Simulation summary

compound, case, method, remark, length of the In-C bond before it breaks [Å]
"GaAs (001) (beta2(2x4) reconstruction, otherwise clean)", "reaction In(CH3)2* → InCH3* + CH3(g) (desorption of a radical) at a surface As atom at the trench's edge, 2.55 nm² surface cell", r2SCAN+rVV10, the surface rearranged as it relaxed, 2.15